Simulation summary

Crystal & Space group & System & Theory & Remark & Result \\
\hline
Fe$_{8}$CN & Fm$\bar{3}$m & - & r2SCAN+rVV10 & - & volume 11.0 Å³ per atom \\
TaSiC$_{2}$ & P6$_{3}$mc & vanadium incorporated on the Ta sublattice, 1 in 8 & DFT-PBEsol & - & mean density of states in a window of roughly ±0.4 eV centred on E$_{F}$ 0.361 states/eV per atom \\
NiRuSi$_{4}$ & C2/m & - & MACE-MPA-0 (machine-learned potential) & without LO-TO splitting & highest Γ-point phonon frequency 371 1/cm \\
NbFeBa$_{2}$O$_{6}$ & P4/mmm & point defect N$_\text{O}$ (next to 2 Nb), 16.7% N & DFT-HSE06 & - & net spin magnetic moment per cell 4.513 Bohr magnetons; largest local magnetic moment (spin contribution) 3.914 Bohr magnetons \\